Simulation summary

At the DFT (r2SCAN) level, TiTaFeRu (P4mm) shows an ε2^inter(3 eV) of 24 and an ε2^inter(5 eV) of 16.
At the r2SCAN shifted to the HSE06 gap level, Ca2TeO5 (C2/c) shows a 589 nm refractive index for polarization 17° off the c-axis of 1.87, a refractive index at 589 nm for light polarized at 16° to a of 1.90 and an index of refraction along b at a wavelength of 589 nm of 1.90.
At the DFT (r2SCAN) level, Mo3Ta (Immm) shows a ΔHf of -0.13 eV atom⁻¹.
According to hybrid DFT (HSE06), FeOCl-type ZrNI has a calculated electronic band gap of 2.19 eV.
According to DFT (r2SCAN), In4Pd2RhCa (R-3m) has a principal component of the electric field gradient at the calcium site of 0.65 ×10²¹ V/m², an electric field gradient asymmetry η at the calcium nucleus of 0.00, an abs(CQ) for Ca of 0.645 MHz, a highest nuclear quadrupole resonance frequency of calcium of 0.138 MHz, a principal component of the electric field gradient at the palladium site of -0.49 ×10²¹ V/m² and an electric field gradient asymmetry η at the palladium nucleus of 0.00.
At the DFT (r2SCAN) level, Ba2IrPdIn4 (Amm2) shows an average Bader volume of Ba of 27.8 Å³, an average Bader volume of Ir of 27.5 Å³, an average Bader volume of Pd of 24.5 Å³ and an average Bader volume of In of 26.5 Å³.
According to DFT (r2SCAN), Au2CuSr8 (C2/m) has a dNN(Sr–Cu) of 3.01 Å and a dNN(Sr–Au) of 3.16 Å.
According to DFT (r2SCAN), Al3RuY2 (P63/mmc) has a V/N of 19.2 Å³/atom.
According to r2SCAN+rVV10, hexahydroborite (Ca[B(OH)4]2·2H2O) has a ΔHf of -1.61 eV atom⁻¹.
According to r2SCAN+rVV10, CsScInCl6 (P312) has a magnetization M of 0.00 μB/atom.
According to r2SCAN+rVV10, Rb2NbI6 (C2/m) has an average Bader volume of Rb of 30.6 Å³, an average Bader volume of Nb of 15.1 Å³ and an average Bader volume of I of 48.1 Å³.
According to r2SCAN+U, V3MgO8 (P21/c) has a V 3d electron count per atom (filled states) of 2.9, a centroid of the occupied V 3d PDOS (E_VBM = 0) of -4.34 eV, an O 2p electron count per atom (filled states) of 4.8 and a centroid of the occupied O 2p PDOS (E_VBM = 0) of -3.68 eV.
At the r2SCAN+rVV10 level, InAgGeSe4 (I-4) shows a bulk elastic modulus of 37 GPa.
According to r2SCAN + spin-orbit coupling, Mn3Ga2Al (Cmmm) has a MAE density of 0.015 MJ/m³.
At the DFT (r2SCAN) level, ZrRuAl5 (P4/mmm) shows a DOS(EF) of 0.33 per eV per atom.
At the r2SCAN+U level, Co5Ba6O15 (P1) shows a dE_g/dP of -19.7 meV/GPa, a calculated derivative of the band gap with respect to ln V of 2.09 eV, a calculated hydrostatic deformation potential of the lowest direct gap (dE/d ln V) of 2.04 eV, a logarithmic derivative of the magnetic moment with respect to volume of 0.61 and a bulk modulus B of 106 GPa.